Compound, Functional, Distance to the closest Pt atom at the transition state for the easiest surface hop [angstrom], z_TS − z_top(clean) for the lowest-barrier hop [angstrom], "q_Bader(TS), lowest-barrier hop [e]", Absolute Hirshfeld spin moment of the adatom at the saddle point of the easiest hop [μB]
a single Mn adatom on Pt(111) under 3% of biaxial tension, DFT-PBEsol, 2.39, 1.74, 0.81, 4.25